{"formula": "Ba2CdH6", "sg": "I4/mmm", "case": "neutral H vacancy (2-fold site), 36-atom cell", "xc": "PBEsol+D3(BJ)", "remark": "doubtful", "total spin magnetic moment of the cell [μ_B]": 0.000, "largest single-site spin moment (m_max) [μ_B]": 0.000}
{"formula": "W2Ru5Co intermetallic", "sg": "Amm2, No. 38", "case": "neutral W vacancy defect (Vac_W) (site 1 of 2), 32 atoms per supercell, pure elements as reference", "xc": "r²SCAN", "formation enthalpy [eV]": 3.4}
{"formula": "indium aluminum arsenide (In3AlAs4)", "sg": "Cm, No. 8", "case": "neutral antisite In on the As sublattice (In_As) (site 4 of 8), 48-atom simulation cell", "xc": "HSE06", "remark": "doubtful", "total spin magnetic moment of the cell [μ_B]": 0.500, "largest single-site spin moment (m_max) [μ_B]": 0.072}
{"formula": "PbO", "sg": "I4/m", "case": "Bi substituting for Pb, 1 in 12", "xc": "vdW-DF3-opt2", "substitution energy [eV]": 0.7}
{"formula": "In2MnGeO6", "sg": "R3, No. 146", "xc": "MS-B86bl", "largest single-site spin moment (m_max) [μ_B]": 4.514}
{"formula": "Pt3Ag7", "sg": "Pmm2", "xc": "EAM (force field)", "shear modulus (VRH average) [GPa]": 40.46, "isotropic Young's modulus in the Voigt–Reuss–Hill (VRH) scheme [GPa]": 109.5, "Poisson's ratio (Voigt–Reuss–Hill average)": 0.353, "longitudinal wave velocity of the polycrystalline aggregate [km s⁻¹]": 3.587, "speed of sound (shear waves, polycrystal) [km s⁻¹]": 1.708, "θ_D from elastic constants [K]": 226.8}
{"formula": "Al2La6NO", "sg": "Fm-3m, No. 225", "case": "Pb dopant on an Al site (Pb_Al), 1 out of 8", "xc": "LDA", "N(E) within ~0.4 eV of E_F [states/eV per atom]": 0.513}
{"formula": "TiMn7In intermetallic", "sg": "Imm2, No. 44", "xc": "r²SCAN", "remark": "doubtful: it includes the strain energy of another functional's geometry", "ΔE_f [eV atom⁻¹]": 0.2}